1. CuV2O6 (P-1), -2.4% biaxial strain in the (001) plane: optB86b-vdW+U net spin moment 0.11 μ_B/atom
2. VSn3S7Te (P3m1): r²SCAN+rVV10 net spin moment 0.09 μ_B/atom
3. Co2PdPtNi5 (P-1), P-1 order with 0% unlike pairs: HSEsol net spin moment 1.01 μ_B/atom
4. BaAg2CuF8 (I-4): DFT (PBEsol) net spin moment 0.07 μ_B/atom
5. FeCoPd4Ni10 (C2/m), -0.5% uniaxial strain along [010]: DFT (r2SCAN) net spin moment 0.83 μ_B/atom
6. MoMnGaC (P-3m1): HISS net spin moment 0.83 μ_B/atom
7. Ca3FeRuSe8 (R3m): hybrid DFT (HSE06) net spin moment 0.31 μ_B/atom
8. Fe4IrPdGe2 (P-4m2): HISS net spin moment 1.56 μ_B/atom